DFT results

formula & case & functional & remark & result \\
\hline
a-In–Ga–Zn–O with cation ratio In:Ga:Zn = 5:1:6 & Zn atom (bonded to 4 O; 3.56 Å from the defect) at interstitial H (charge -1; as a hydroxyl; nearest metals Zn at 2.4 Å, Zn at 2.5 Å, In at 2.7 Å, Zn at 2.9 Å and Zn at 3.3 Å) & r²SCAN & such values missed their lab check; a learned potential made the glass; it may ionize in a larger cell; metals trap two of the electrons, and in HSE06 such forms are almost never as stable as charge +1 & C_Q(⁶⁷Zn) 23.1 MHz; electric field gradient asymmetry parameter 0.85 \\
a-In–Ga–Zn–O with cation ratio In:Ga:Zn = 1:3:2 & O atom (bonded to 3 Ga at 1.88 to 1.96 Å), defect-free, melt-quenched sample 4 & r²SCAN & such values missed their lab check; a learned potential made the glass & oxygen-17 quadrupolar coupling C_Q 4.59 MHz; electric field gradient asymmetry parameter 0.62 \\
amorphous SiO2 with 4.1 OH per nm² & reaction O-H* + Hf(OtBu)4 → O-Hf(OtBu)3* + tBuOH (Hf(OtBu)4 = tetrakis(tert-butoxo)hafnium) at a full inhibitor layer of trimethoxy(propyl)silane (bound by Si(nPr)(OMe)3 + H* → SiC5H13O2* + CH4O; 2.8 per nm²), less one molecule per cell,, 1.45 nm² cell, gas at 10 Pa & transition-state theory on rev-vdW-DF2//r²SCAN+rVV10 & not checked against measurements; crowded by its periodic images; one patch of a glass that a learned potential made; the slab has a lower form; with estimated vibrations & Arrhenius activation energy referenced to the adsorbed state at 250 °C 1.85 eV; lg(k/s⁻¹) for the reaction starting from the adsorbed state, 250 °C -9.7 \\
additional niobium atom in the amorphous Ru$_{50}$Ta$_{50}$ matrix & relaxed from the largest voids, site-averaged & PBEsol on r²SCAN geometries & not checked against measurements; a learned potential made the glass & solution energy referenced to bulk Nb 0.68 eV \\
freestanding (112)-oriented tetragonal HfO$_2$ (P42/nmc) thin film with a thickness of 8 cation layers & indices w.r.t. 3.6×3.6×5.2 Å cell, 1×2 in-plane repeat, clean & r²SCAN on r²SCAN+rVV10 geometries & not checked against measurements & energy of the parent bulk crystal relative to the bulk monoclinic (P21/c) phase 147.5 meV per cation \\
H interstitial in amorphous In-Zn-O (In:Zn = 1:3) & net charge -1, H bridging three Zn atoms at 1.63, 1.80 and 1.83 Å, minimum H–O separation 2.44 Å & r²SCAN & a learned potential made the glass; this method's wavenumbers just missed their lab check & highest H vibrational frequency in the harmonic approximation 1485 cm-1; Bader charge of the hydrogen atom -0.43 e \\
pristine NiAl (110) facet & N atom (bonded to 2 N, and to Ni of the surface) of intact adsorbed benzotriazole, adsorbed at a surface density of 1.08 × 10¹⁴ per cm² & PBEsol ΔSCF on r²SCAN+rVV10 geometries & its lab check passed, but had no case like this & binding energy of the N 1s photoemission line (zero at the Fermi level, calibrated using one measured line) 400.41 eV \\
Ru(0001), with a quarter layer of O in hcp hollows (2×2) & surface Ru atom (bonded to H and 9 Ru; 1.2 Å below the adsorbate-free surface's top heavy atom; one of 2 alike) beside intact adsorbed 3-hexyne, coverage 0.99 per nm² & r²SCAN+rVV10 & - & interatomic distance between bonded Ru and H atoms 2.04 angstrom; minimum Ru–Ru bond length 2.56 angstrom; longest Ru–Ru bond 2.73 angstrom \\